an extra Sn atom in amorphous SiO2 with one OH group to six Si, charge 0, mean over cells' lowest sites; PBEsol on r2SCAN geometries (remark: not checked against measurements; the glass is a bond-switching model); incorporation energy with respect to bulk Sn 1.29 eV; solution energy with a gas-phase Sn atom as reference -2.27 eV
single Sc impurity in organosilicate low-k glass (SiCOH) with one methyl group for each three Si, defect charge +1, EF at mid-gap, mean over cells (lowest-energy site in each); HSE06 on r2SCAN geometries (remark: not checked against measurements; the glass is a bond-switching model); solution energy with a gas-phase Sc atom as reference -4.22 eV
Ni3Si (Pm-3m), Cr on Si's site, rich limits set by the pure elements or spontaneous vacancies, ignoring other compounds; optB86b-vdW on r2SCAN geometries (remark: not checked against measurements); solution energy of Cr under Ni-rich conditions, relative to bulk Cr 0.32 eV; solution energy of Cr under Si-rich conditions, relative to bulk Cr 2.12 eV
orthorhombic TiSi2 (Cmcm), W replacing Si, most stable of the symmetry-inequivalent sites; PBEsol on r2SCAN geometries (remark: not checked against measurements); solution energy of W relative to bulk W and bulk Si 1.99 eV
IrAl (Pm-3m), Ni on Ir's site; r²SCAN (remark: not checked against measurements; the ideal crystal is unstable in this method; may not be converged with the cell's size); solution energy of Ni relative to bulk Ni and bulk Ir 0.69 eV
TaC (Fm-3m), Fe on C's site, rich limits set by the pure elements or spontaneous vacancies, ignoring other compounds; PBEsol on r2SCAN geometries (remark: not checked against measurements); solution energy of Fe under Ta-rich conditions, relative to bulk Fe 3.27 eV; solution energy of Fe under C-rich conditions, relative to bulk Fe 3.70 eV
tetragonal MoSi2 (I4/mmm), Be at an interstitial site; r²SCAN (remark: not checked against measurements; may not be converged with the cell's size); E_sol(Be) vs. bulk Be 1.99 eV
cubic Ag (Fm-3m), substitutional Sb; r²SCAN (remark: not checked against measurements); E_sol(Sb) vs. bulk Sb 0.23 eV
orthorhombic Mo2C (Pbcn), Rh replacing C, rich limits from the elemental reference phases or the onset of spontaneous vacancy formation, neglecting secondary compound phases; r²SCAN (remark: not checked against measurements); solution energy of Rh under Mo-rich conditions, relative to bulk Rh 4.21 eV; solution energy of Rh under C-rich conditions, relative to bulk Rh 4.72 eV
tetragonal Ru2Al3 (I4/mmm), Au replacing Ru; r²SCAN (remark: not checked against measurements); solution energy of Au relative to bulk Au and bulk Ru 0.72 eV
an extra Ta atom in hydrogenated amorphous silicon nitride (SiN:H) with 20% H, charge +3, Fermi level at mid-gap, mean over cells' lowest sites; DD-PBE0 on r2SCAN geometries (remark: not checked against measurements; the glass is a bond-switching model; the glass settled further in some cells); solution energy with a gas-phase Ta atom as reference -3.19 eV
platinum interstitial in amorphous Si2N2O, charge state 0, averaged over the lowest-energy site in each cell; r2SCAN+rVV10 on r2SCAN geometries (remark: not checked against measurements; a learned potential made the glass; the guest binds to a flaw of the glass in some cells); incorporation energy with respect to bulk Pt 1.36 eV; solution energy with a gas-phase Pt atom as reference -4.75 eV
Ni2Si (Pnma), Cl trapped at a vacancy of Ni, the lowest of the inequivalent Ni sites, Cl next to 8 Ni, one Si atom moved from its own site to a site of Ni, including the vacancy's formation, Cl taken from HCl with release of H2, removed Ni referred to the pure element; r²SCAN (remark: not checked against measurements); energy of solution ΔE_sol (ZPE not included) 5.88 eV; dissolution energy including zero-point vibrational energy 5.87 eV
cubic CoSi2 (Fm-3m), Re replacing Si; RPBE on r2SCAN geometries (remark: not checked against measurements); solution energy of Re relative to bulk Re and bulk Si 0.74 eV
hafnium interstitial in amorphous InGaZnO4, defect charge +4, EF at mid-gap, mean over cells (lowest-energy site in each); r²SCAN (remark: not checked against measurements; a learned potential made the glass); incorporation energy with respect to bulk Hf -8.54 eV; solution energy with a gas-phase Hf atom as reference -14.90 eV
orthorhombic ZrSi2 (Cmcm), He at a vacancy trap on the Zr sublattice, He coordinated by 10 Si, vacancy formation energy included, He referenced to He gas and removed Zr to elemental Zr; r2SCAN+rVV10 on rescaled r2SCAN geometries (remark: not checked against measurements); energy of solution ΔE_sol (ZPE not included) 4.50 eV; heat of solution with the ZPE correction calculated in r2SCAN 4.58 eV
a-SiOC with 9% C and no H, with a single Co interstitial, defect charge -1, EF at mid-gap, mean over cells (lowest-energy site in each); r2SCAN+rVV10 on r2SCAN geometries (remark: not checked against measurements; the glass is a bond-switching model); incorporation energy with respect to bulk Co 3.27 eV; solution energy with a gas-phase Co atom as reference -1.63 eV
lanthanum interstitial in amorphous Si4O5N2, charge state 0, averaged over the lowest-energy site in each cell; r²SCAN (remark: not checked against measurements; a learned potential made the glass); incorporation energy with respect to bulk La -1.66 eV; solution energy with a gas-phase La atom as reference -5.59 eV
W2C (P-31m), N trapped at a vacancy of C, the lowest of the inequivalent C sites, N next to 6 W, including the vacancy's formation, N taken from N2 gas, removed C referred to the pure element; r²SCAN (remark: not checked against measurements); energy of solution ΔE_sol (ZPE not included) -0.10 eV; dissolution energy including zero-point vibrational energy -0.07 eV
Mo3Si (Pm-3n), Ga on Mo's site; PBEsol on r2SCAN geometries (remark: not checked against measurements); solution energy of Ga relative to bulk Ga and bulk Mo 1.73 eV
lithium interstitial in amorphous Ta50C25N25, atom relaxed after insertion at the largest voids, unweighted mean over sites; RPBE on r2SCAN geometries (remark: not checked against measurements; a learned potential made the glass; the glass settled further at some sites); incorporation energy with respect to bulk Li -0.44 eV
orthorhombic NiSi (Pnma), Be replacing Si; PBEsol on r2SCAN geometries (remark: not checked against measurements); solution energy of Be relative to bulk Be and bulk Si 0.61 eV
cubic Mo (Im-3m), I bound to a monovacancy, I coordinated by 14 Mo, vacancy formation energy included, I referenced to gas-phase I2; r2SCAN+rVV10 on rescaled r2SCAN geometries (remark: not checked against measurements); energy of solution ΔE_sol (ZPE not included) 3.30 eV; heat of solution with the ZPE correction calculated in r2SCAN 3.32 eV
cubic VC (Fm-3m), O at an interstitial site, lowest-energy site, O kicks out C and occupies its site, O coordinated by 6 V and 1 C, host C displaced off-lattice, O referenced to H2O with H2 as by-product; PBEsol on rescaled r2SCAN geometries (remark: not checked against measurements; run without spin, though r2SCAN would give the crystal moments); energy of solution ΔE_sol (ZPE not included) 2.86 eV; heat of solution with the ZPE correction calculated in r2SCAN 2.63 eV